| Crystal | Case | Theory | Remark | Result |
|---|---|---|---|---|
| a stack of SiO2 on Si(001) (model 3) | interface 2 | HISS | one small model of the interface; the same calculation in HSE06 missed its lab check | valence band offset (VBM of Si less that of amorphous SiO2) 4.64 eV; conduction band offset (CBM of amorphous SiO2 less that of Si) 2.49 eV |
| stack of Al-doped HfO2/SiO2 on Si(001) | interface 2, the first interface of SiO2 with HfO2 | TASK | one small model of the interface; the same calculation in HSE06 missed its lab check | valence band offset (VBM of amorphous SiO2 less that of amorphous HfO2) -0.27 eV; conduction band offset (CBM of amorphous HfO2 less that of amorphous SiO2) -2.91 eV |
| a-La<sub>2</sub>O<sub>3</sub>/a-SiO<sub>2</sub> interface system | interface ID: 1 | TASK | one small model of the interface; the same calculation in HSE06 missed its lab check | valence band offset (VBM of amorphous La2O3 less that of amorphous SiO2) 2.11 eV; conduction band offset (CBM of amorphous SiO2 less that of amorphous La2O3) 1.53 eV |
| Al<sub>2</sub>O<sub>3</sub> film on Ge(001) | interface 2, the lower (001) face of Ge against Al2O3 | HISS | one small model of the interface; the same calculation in HSE06 missed its lab check | valence band offset (VBM of Ge less that of amorphous Al2O3) 2.70 eV; conduction band offset (CBM of amorphous Al2O3 less that of Ge) 2.88 eV |
| stack of SiO2 on the polar faces of 4H-SiC (model 2) | interface 1, the Si face, (0001), of 4H-SiC against SiO2 | HSE06 | one small model of the interface; this method missed its lab check | valence band offset (VBM of 4H-SiC less that of amorphous SiO2) 2.24 eV; conduction band offset (CBM of amorphous SiO2 less that of 4H-SiC) 2.10 eV |
| a stack of HfO2/SiO2 on Si0.75Ge0.25(001) strained to Si | interface 2, the first interface of SiO2 with HfO2 | HISS | one small model of the interface; the alloy is an ordered stand-in; the same calculation in HSE06 missed its lab check | valence band offset (VBM of amorphous SiO2 less that of amorphous HfO2) -0.39 eV; conduction band offset (CBM of amorphous HfO2 less that of amorphous SiO2) -1.79 eV |
| a-SiO<sub>2</sub>/a-InGaZnO<sub>4</sub> interface system | interface ID: 1 | HSE06 | one small model of the interface; this method missed its lab check | valence band offset (VBM of amorphous InGaZnO4 less that of amorphous SiO2) 0.38 eV; conduction band offset (CBM of amorphous SiO2 less that of amorphous InGaZnO4) 4.47 eV |
| a stack of amorphous SiO2 on β-Ga2O3(010) | interface 1 | TASK | one small model of the interface; the same calculation in HSE06 missed its lab check | valence band offset (VBM of β-Ga2O3 less that of amorphous SiO2) 0.62 eV; conduction band offset (CBM of amorphous SiO2 less that of β-Ga2O3) 3.66 eV |
| a stack of HfO2 on In-terminated InAs(001) | interface 1, the upper cation-terminated (001) face of InAs against HfO2 | r2SCAN | one small model of the interface; the same calculation in HSE06 missed its lab check | valence band offset (VBM of InAs less that of amorphous HfO2) 1.93 eV; conduction band offset (CBM of amorphous HfO2 less that of InAs) 2.53 eV |
| monolayer MoS2 on a polar monolayer of α-In2Se3-type Ga2S3 | 2×2 on √3×√3 cells, rotated by 30°, the polar layer strained to fit, the polar layer's dipole towards MoS2, which lies on its fourfold side | r²SCAN+rVV10 | not checked against measurements | valence band offset (MoS2's edge minus the polar layer's) -0.253 eV; valence band edge of MoS2 relative to the vacuum below the polar layer -7.526 eV; conduction band offset (MoS2's edge minus the polar layer's) -0.670 eV; conduction band edge of MoS2 relative to the vacuum below the polar layer -5.838 eV |
| monolayer MoS<sub>2</sub> supported by a polar CuInP<sub>2</sub>S<sub>6</sub> monolayer | 2×2 MoS<sub>2</sub> on the Cu-free side of a 1×1 polar layer, the latter strained to match with its dipole pointing away from the interface | optB86b-vdW | not checked against measurements | valence band offset (MoS2's edge minus the polar layer's) 0.437 eV; valence band edge of MoS2 relative to the vacuum below the polar layer -5.662 eV; conduction band offset (MoS2's edge minus the polar layer's) 0.890 eV; conduction band edge of MoS2 relative to the vacuum below the polar layer -3.897 eV |
| a stack of GeO2 on Ge(111) | interface 1 | TASK | one small model of the interface; the same calculation in HSE06 missed its lab check | valence band offset (VBM of Ge less that of amorphous GeO2) 2.88 eV; conduction band offset (CBM of amorphous GeO2 less that of Ge) 1.62 eV |
| pseudomorphically strained Al<sub>0.5</sub>Ga<sub>0.5</sub>N layer on GaN(0001) | IF1, GaN(0001) Ga-face/Al<sub>0.5</sub>Ga<sub>0.5</sub>N | r2SCAN | the alloy is an ordered stand-in; the same calculation in HSE06 missed its lab check | valence band offset (VBM of GaN less that of Al0.5Ga0.5N) 0.35 eV |
| polar α-In<sub>2</sub>Se<sub>3</sub>-type monolayer Ga<sub>2</sub>Se<sub>3</sub> covered with a monolayer of PtSe<sub>2</sub> | 1×1-on-1×1 interface, polar layer strained to the common lattice, its dipole oriented away from the PtSe<sub>2</sub> adjoining its hexacoordinate side | HSE06 on r²SCAN+rVV10 geometries | not checked against measurements | valence band offset (PtSe2's edge minus the polar layer's) 0.448 eV; valence band edge of PtSe2 relative to the vacuum below the polar layer -4.611 eV; conduction band offset (PtSe2's edge minus the polar layer's) 0.564 eV; conduction band edge of PtSe2 relative to the vacuum below the polar layer -2.668 eV |